With DLPNO-CCSD(T)/CBS//B3LYP-D4 plus ωB97M-V/SMD solvation, we obtain for acidic Al–P hydrolysis (cluster: AlCl₂(H₂O)-PH₂, model for: AlP, etchant: aq. H₃O⁺) (3 more waters included explicitly, 1 mol dm⁻³ etchant, proceeds by hydrolysis) (remark: this method missed its lab check; the metal has fewer neighbors than in many solids, so may react far more easily than its film; the metal may hold too few waters; ωB97M-V's barriers on metals are below measured ones) a Gibbs free energy barrier at 25 °C (largest rise from the reactants or any preceding minimum) of 46.8 kJ mol⁻¹ and a log10 of the pseudo-first-order Eyring rate constant per bond in s⁻¹ at 25 °C and 1 mol/L etchant of 4.6. Calculations on the aqueous cleavage of the Ge-O bond of Ge(GeH3)(OH)2-OGeH3 (a cluster model of germanium's native oxide) by water (associative reaction in pure water with 3 more waters included explicitly, alternative to the lowest route found) with ωB97M-V/SMD//B3LYP-D4 (remark: this method missed its lab check) yield a Gibbs free energy barrier at 25 °C (largest rise from the reactants or any preceding minimum) of 91.8 kJ mol⁻¹. Calculations on aqueous Sn-O scission with F⁻ as the etching species (Sn(OH)₃-OSn(OH)₃ cluster for SnO₂) (explicit solvation by 6 further H2O, 1 mol dm⁻³ etchant, mechanism in which the metal first coordinates the new ligand) with PBE0-D3(BJ)/SMD//B3LYP-D4 (remark: this method missed its lab check; rough, as its top isn't a saddle; the metal has fewer neighbors than in many solids, so may react far more easily than its film; the metal may hold too few waters; ωB97M-V's barriers on metals are below measured ones; forms with a further bridge, which can be much lower, were left out) yield a Gibbs free energy barrier at 25 °C (largest rise from the reactants or any preceding minimum) of 42.4 kJ mol⁻¹ and a log10 of the pseudo-first-order Eyring rate constant per bond in s⁻¹ at 25 °C and 1 mol/L etchant of 5.4. Calculations on the aqueous cleavage of the Si-H bond of SiH-H on an edge of a ten-atom cage cut from silicon and capped with H, as on a (100) face (a cluster model of silicon) by OH⁻ with N(CH3)4⁺ (associative route in 1 M pre-associated etchant with 3 extra explicit solvent waters) with LC-ωPBE-D3(BJ)/SMD//B3LYP-D4 (remark: this method missed its lab check; B3LYP-D4 and ωB97M-V disagree, so the saddle may be misplaced) yield a Gibbs free energy barrier at 25 °C (largest rise from the reactants or any preceding minimum) of 57.4 kJ mol⁻¹ and a per-bond log10 TST rate (rate in s⁻¹) for 1 M preassociated etchant at T = 25 °C of 2.7. With LC-ωPBE-D3(BJ)/SMD//B3LYP-D4, we obtain for the cleavage of the Si–N bond in the cluster model Si(OSiH₃)(NH₂)₂–NHSiH₃ of silicon oxynitride by OH⁻ and N(CH₃)₄⁺ in water (3 additional explicit water molecules, 1 M preassociated etchant, alternative associative pathway, not the lowest path found) (remark: this method missed its lab check; ωB97M-V's Si-N barriers are far below those from measured etch rates) a Gibbs free energy barrier at 25 °C (largest rise from the reactants or any preceding minimum) of 58.5 kJ mol⁻¹. Calculations on the aqueous cleavage of the Si-O bond of Si(OSiH3)(OH)F-OSiH3 (a cluster model of SiO2) by HO2⁻ (keeping its O-O bond) (3 further explicit waters, etchant at 1 mol/L, associative path) with PBE0-D3(BJ)/SMD//B3LYP-D4 (remark: this method missed its lab check) yield a Gibbs free energy barrier at 25 °C (largest rise from the reactants or any preceding minimum) of 66.8 kJ mol⁻¹ and a log10 of the pseudo-first-order Eyring rate constant per bond in s⁻¹ at 25 °C and 1 mol/L etchant of 1.1. Calculations on the cleavage of the Al–P bond by H₃PO₄ in water for the Al(OH)₂(H₂O)-PH₂ cluster model of AlP (extra explicit waters: 3, etchant: 1 M, mechanism: direct (no adduct), path: alternative to the lowest found) with ωB97M-V/C-PCM//B3LYP-D4 (remark: this method missed its lab check; the vibrations don't confirm a saddle; the metal has fewer neighbors than in many solids, so may react far more easily than its film; the metal may hold too few waters; ωB97M-V's barriers on metals are below measured ones) yield a Gibbs free energy barrier at 25 °C (largest rise from the reactants or any preceding minimum) of 30.2 kJ mol⁻¹. Calculations on the cleavage of the Si–Si bond in the Si cluster model SiF₃-Si(OH)₃ by aqueous OH⁻ (3 additional explicit H₂O, etchant at 1 mol L⁻¹, alternative pathway (associative) rather than the lowest found) with ωB97M-V/C-PCM//B3LYP-D4 (remark: this method missed its lab check; the vibrations don't confirm a saddle) yield a Gibbs free energy barrier at 25 °C (largest rise from the reactants or any preceding minimum) of 88.8 kJ mol⁻¹. Calculations on aqueous H₂O₂/F⁻ oxidation of the Ge-Si bond in a Ge(SiH₃)₃-SiH₃ cluster representing SiGe (3 further explicit waters, etchant at 1 mol/L, its parts already together, a third alternative to the lowest path found, multistep oxidation) with LC-ωPBE-D3(BJ)/SMD//B3LYP-D4 (remark: this method missed its lab check; ωB97M-V's barriers for Ge and SiGe are far above those from measured etch rates) yield a Gibbs free energy barrier at 25 °C (largest rise from the reactants or any preceding minimum) of 122.7 kJ mol⁻¹. Calculations on OH⁻-mediated Si–N bond breaking in the SiF₃-N(SiH₃)₂ cluster model of silicon nitride in water (6 additional explicit water molecules, 1 M etchant, associative mechanism, second alternative to the lowest pathway found) with ωB97M-V/C-PCM//B3LYP-D4 (remark: this method missed its lab check; rough, as a constrained structure stands in for a saddle; ωB97M-V's Si-N barriers are far below those from measured etch rates) yield a Gibbs free energy barrier at 25 °C (largest rise from the reactants or any preceding minimum) of 85.8 kJ mol⁻¹. Calculations on the oxidation of the Ga–As bond in the GaAs cluster model Ga(OH)₂(H₂O)-AsH₂ by H₂O₂ in aqueous solution (1 further explicit water, etchant at 1 mol/L, a third alternative to the lowest path found, one-step oxidation) with PBE0-D3(BJ)/SMD//B3LYP-D4 (remark: this method missed its lab check; a closed shell was kept, though an open one is lower; the metal has fewer neighbors than in many solids, so may react far more easily than its film; the metal may hold too few waters; ωB97M-V's barriers on metals are below measured ones) yield a Gibbs free energy barrier at 25 °C (largest rise from the reactants or any preceding minimum) of 113.3 kJ mol⁻¹. With ωB97M-V/SMD//B3LYP-D4, we obtain for the aqueous cleavage of the Ge-Ge bond of Ge(OGeH3)(GeH3)2-GeH3 (a cluster model of germanium under its native oxide) by F⁻ (1 M etchant, +3 explicit H2O, direct reaction, no adduct formed) (remark: this method missed its lab check; ωB97M-V's barriers for Ge and SiGe are far above those from measured etch rates) a Gibbs free energy barrier at 25 °C (largest rise from the reactants or any preceding minimum) of 133.7 kJ mol⁻¹, a log10 of the pseudo-first-order Eyring rate constant per bond in s⁻¹ at 25 °C and 1 mol/L etchant of -10.6 and a log10 of the dilute-limit bimolecular TST rate constant per bond in M⁻¹ s⁻¹ at 25 °C of -10.6. With DLPNO-CCSD(T)/CBS//B3LYP-D4 plus ωB97M-V/SMD solvation, we obtain for the aqueous cleavage of the Si-Si bond of Si(SiH3)2F-SiH3 (a cluster model of silicon) by acid hydrolysis with H3O⁺ (3 further explicit waters, etchant at 1 mol/L, associative path) (remark: this method missed its lab check; probably too high, as the hydronium must stay beside the bond) a Gibbs free energy barrier at 25 °C (largest rise from the reactants or any preceding minimum) of 184.7 kJ mol⁻¹ and a log10 of the pseudo-first-order Eyring rate constant per bond in s⁻¹ at 25 °C and 1 mol/L etchant of -19.6. With ωB97M-V/SMD//B3LYP-D4, we obtain for Ge-Ge scission by NH₂O⁻(aq) (Ge model cluster: Ge(GeH₃)₂(OH)-GeH₃) (3 additional explicit H₂O, etchant at 1 mol L⁻¹, alternative pathway (associative) rather than the lowest found) (remark: this method missed its lab check; ωB97M-V's barriers for Ge and SiGe are far above those from measured etch rates) a Gibbs free energy barrier at 25 °C (largest rise from the reactants or any preceding minimum) of 83.3 kJ mol⁻¹. With ωB97M-V/SMD//B3LYP-D4, we obtain for the aqueous cleavage of the Ge-H bond of Ge(GeH3)3-H (a cluster model of germanium) by HF with H3O⁺ (3 further explicit waters, etchant at 1 mol/L, its parts already together, direct path with no adduct) (remark: this method missed its lab check; ωB97M-V's barriers for Ge and SiGe are far above those from measured etch rates) a Gibbs free energy barrier at 25 °C (largest rise from the reactants or any preceding minimum) of 130.0 kJ mol⁻¹ and a per-bond log10 TST rate (rate in s⁻¹) for 1 M preassociated etchant at T = 25 °C of -10.0. Calculations on the aqueous cleavage of the Sn-O bond of Sn(OH)3-OSn(OH)3 (a cluster model of SnO2) by acid hydrolysis with H3O⁺ (6 further explicit waters, etchant at 1 mol/L, hydrolysis) with r2SCAN-D4/SMD//B3LYP-D4 (remark: this method missed its lab check; the metal has fewer neighbors than in many solids, so may react far more easily than its film; the metal may hold too few waters; ωB97M-V's barriers on metals are below measured ones; forms with a further bridge, which can be much lower, were left out) yield a Gibbs free energy barrier at 25 °C (largest rise from the reactants or any preceding minimum) of 50.4 kJ mol⁻¹ and a log10 of the pseudo-first-order Eyring rate constant per bond in s⁻¹ at 25 °C and 1 mol/L etchant of 4.0. Calculations on the splitting of the SiH-Si bond by OH⁻ at a (111)-type corner atom of a water-solvated ten-atom silicon cage with dangling bonds saturated by hydrogen (3 additional explicit water molecules, 1 M etchant, associative mechanism) with ωB97M-V/C-PCM//B3LYP-D4 (remark: this method missed its lab check) yield a Gibbs free energy barrier at 25 °C (largest rise from the reactants or any preceding minimum) of 54.5 kJ mol⁻¹ and a log10 of the pseudo-first-order Eyring rate constant per bond in s⁻¹ at 25 °C and 1 mol/L etchant of 3.3. With ωB97M-V/C-PCM//B3LYP-D4, we obtain for the attack of HF₂⁻(aq) that breaks the Zr–O bond of Zr(OSiH₃)₂(OH)-OSiH₃ (a cluster representing zirconium silicate) (3 additional explicit waters, etchant concentration 1 mol L⁻¹, via initial coordination of the entering ligand to the metal, not the lowest route located) (remark: this method missed its lab check; the metal has fewer neighbors than in many solids, so may react far more easily than its film; the metal may hold too few waters; ωB97M-V's barriers on metals are below measured ones; forms with a further bridge, which can be much lower, were left out) a Gibbs free energy barrier at 25 °C (largest rise from the reactants or any preceding minimum) of 78.2 kJ mol⁻¹. With ωB97M-V/C-PCM//B3LYP-D4, we obtain for the aqueous cleavage of the Si-Ge bond of SiH2-Ge on an edge of a ten-atom cage cut from silicon and capped with H, as on a (100) face, with Si elsewhere (a cluster model of SiGe) by water (associative reaction in pure water with 3 more waters included explicitly, alternative to the lowest route found) (remark: this method missed its lab check; rough, as a constrained structure stands in for a saddle; a structure keeps a stray imaginary mode; ωB97M-V's barriers for Ge and SiGe are far above those from measured etch rates) a Gibbs free energy barrier at 25 °C (largest rise from the reactants or any preceding minimum) of 119.9 kJ mol⁻¹. Calculations on the oxidation of the Ge–Si bond in GeH₃-SiH₃ (a cluster model of SiGe) by aqueous H₂O₂ in the presence of NH₃ (extra explicit H2O: 3, etchant: 1 M and preassociated, oxidation: multistep) with r2SCAN-D4/SMD//B3LYP-D4 (remark: this method missed its lab check; ωB97M-V's barriers for Ge and SiGe are far above those from measured etch rates) yield a Gibbs free energy barrier at 25 °C (largest rise from the reactants or any preceding minimum) of 54.0 kJ mol⁻¹ and a per-bond log10 TST rate (rate in s⁻¹) for 1 M preassociated etchant at T = 25 °C of 3.3. Calculations on acidic Si–Ge hydrolysis (cluster: Si(GeH₃)₃-GeH₃, model for: SiGe, etchant: aq. H₃O⁺) (1 M etchant, +3 explicit H2O, direct reaction, no adduct formed) with ωB97M-V/SMD//B3LYP-D4 (remark: this method missed its lab check; probably too high, as the hydronium must stay beside the bond; ωB97M-V's barriers for Ge and SiGe are far above those from measured etch rates) yield a Gibbs free energy barrier at 25 °C (largest rise from the reactants or any preceding minimum) of 189.0 kJ mol⁻¹, a log10 of the pseudo-first-order Eyring rate constant per bond in s⁻¹ at 25 °C and 1 mol/L etchant of -20.3 and a log10 of the dilute-limit bimolecular TST rate constant per bond in M⁻¹ s⁻¹ at 25 °C of -20.3. Calculations on aqueous Si-Ge scission with OH⁻ as the etching species (Si(OH)F₂-GeH₃ cluster for SiGe) (3 additional explicit water molecules, 1 M etchant, associative mechanism) with ωB97M-V/SMD//B3LYP-D4 (remark: this method missed its lab check; ωB97M-V's barriers for Ge and SiGe are far above those from measured etch rates) yield a Gibbs free energy barrier at 25 °C (largest rise from the reactants or any preceding minimum) of 49.5 kJ mol⁻¹, a log10 of the pseudo-first-order Eyring rate constant per bond in s⁻¹ at 25 °C and 1 mol/L etchant of 4.1 and a log10 of the dilute-limit bimolecular TST rate constant per bond in M⁻¹ s⁻¹ at 25 °C of 9.8. With ωB97M-V/SMD//B3LYP-D4, we obtain for aqueous Sn-O scission with HF₂⁻ as the etching species (Sn(OH)₃-OSn(OH)₃ cluster for SnO₂) (6 additional explicit waters, etchant concentration 1 mol L⁻¹, via initial coordination of the entering ligand to the metal, not the lowest route located) (remark: this method missed its lab check; the metal has fewer neighbors than in many solids, so may react far more easily than its film; the metal may hold too few waters; ωB97M-V's barriers on metals are below measured ones; forms with a further bridge, which can be much lower, were left out) a Gibbs free energy barrier at 25 °C (largest rise from the reactants or any preceding minimum) of 65.1 kJ mol⁻¹. With PBE0-D3(BJ)/SMD//B3LYP-D4, we obtain for the F⁻-mediated aqueous cleavage, with NH₄⁺, of the Si-Si bond of SiF₂-Si on a cage edge, in a ten-atom silicon cluster model capped with H mimicking a (100) face (3 additional explicit water molecules, 1 M preassociated etchant, alternative associative pathway, not the lowest path found) (remark: this method missed its lab check; rough, as a constrained structure stands in for a saddle) a Gibbs free energy barrier at 25 °C (largest rise from the reactants or any preceding minimum) of 51.9 kJ mol⁻¹. With r2SCAN-D4/SMD//B3LYP-D4, we obtain for the breaking of the Si-O bond of Si(NH₂)(OH)₂-OSiH₃ by HF together with H₃PO₄ in water (silicon oxynitride cluster model) (3 additional explicit water molecules, 1 M preassociated etchant, alternative associative pathway, not the lowest path found) (remark: this method missed its lab check) a Gibbs free energy barrier at 25 °C (largest rise from the reactants or any preceding minimum) of 58.6 kJ mol⁻¹. With PBE0-D3(BJ)/SMD//B3LYP-D4, we obtain for the aqueous oxidation of the Si-Si bond of SiF₃-SiH₃ (a silicon cluster model) by peracetic acid with HF (extra explicit H2O: 3, etchant: 1 M and preassociated, oxidation: multistep) (remark: this method missed its lab check) a Gibbs free energy barrier at 25 °C (largest rise from the reactants or any preceding minimum) of 38.9 kJ mol⁻¹ and a per-bond log10 TST rate (rate in s⁻¹) for 1 M preassociated etchant at T = 25 °C of 6.0. Calculations on the aqueous cleavage of the Si-H bond of Si(OSiH3)2(SiH3)-H (a cluster model of silicon's native oxide) by acid hydrolysis with H3O⁺ (3 further explicit waters, etchant at 1 mol/L, direct path with no adduct) with ωB97M-V/C-PCM//B3LYP-D4 (remark: this method missed its lab check; probably too high, as the hydronium must stay beside the bond) yield a Gibbs free energy barrier at 25 °C (largest rise from the reactants or any preceding minimum) of 127.5 kJ mol⁻¹ and a log10 of the pseudo-first-order Eyring rate constant per bond in s⁻¹ at 25 °C and 1 mol/L etchant of -9.5. With ωB97M-V/SMD//B3LYP-D4, we obtain for the wet hydrolysis step breaking the Si–C bond of Si(OH)₃–CH₂F, a low-k film cluster model with or without prior plasma exposure (associative pathway in pure water, 3 extra explicit H2O) (remark: this method missed its lab check) a Gibbs free energy barrier at 25 °C (largest rise from the reactants or any preceding minimum) of 177.4 kJ mol⁻¹ and a log10(k_Eyring/s⁻¹) per bond at 25 °C in pure water of -18.3. Calculations on B–O bond cleavage in B(OH)₂-OSi(OH)₃ (a borosilicate glass cluster model) by OH⁻ in aqueous solution (1 extra explicit H2O, etchant concentration 1 mol/L, stepwise via adduct) with r2SCAN-D4/SMD//B3LYP-D4 (remark: this method missed its lab check; with so few waters the barrier may be far off) yield a Gibbs free energy barrier at 25 °C (largest rise from the reactants or any preceding minimum) of 46.4 kJ mol⁻¹ and a log10 of the pseudo-first-order Eyring rate constant per bond in s⁻¹ at 25 °C and 1 mol/L etchant of 4.7. With r2SCAN-D4/SMD//B3LYP-D4, we obtain for Si-H cleavage, SiH₂(CH₃)-H cluster for H-rich SiC or SiCO, HF₂⁻, aqueous (3 additional explicit water molecules, 1 M etchant, associative mechanism) (remark: this method missed its lab check) a Gibbs free energy barrier at 25 °C (largest rise from the reactants or any preceding minimum) of 79.5 kJ mol⁻¹ and a log10 of the pseudo-first-order Eyring rate constant per bond in s⁻¹ at 25 °C and 1 mol/L etchant of -1.1. With LC-ωPBE-D3(BJ)/SMD//B3LYP-D4, we obtain for the combined HF and H₃O⁺ cleavage of the Si-O bond of Si(C₂H₅)(CH₃)₂-OSiH₃, a cluster model of a silylated oxide or low-k film, in water (3 extra explicit H2O, [preassociated etchant] = 1 M, direct route, no adduct) (remark: this method missed its lab check) a Gibbs free energy barrier at 25 °C (largest rise from the reactants or any preceding minimum) of 84.2 kJ mol⁻¹ and a per-bond log10 TST rate (rate in s⁻¹) for 1 M preassociated etchant at T = 25 °C of -2.0. With r2SCAN-D4/SMD//B3LYP-D4, we obtain for H₃O⁺-mediated acidic hydrolysis of the Si-H bond of SiH₂(SiH₃)-H in water (model of silicon) (1 M etchant, +3 explicit H2O, direct reaction, no adduct formed) (remark: this method missed its lab check; probably too high, as the hydronium must stay beside the bond) a Gibbs free energy barrier at 25 °C (largest rise from the reactants or any preceding minimum) of 119.5 kJ mol⁻¹ and a log10 of the pseudo-first-order Eyring rate constant per bond in s⁻¹ at 25 °C and 1 mol/L etchant of -8.1.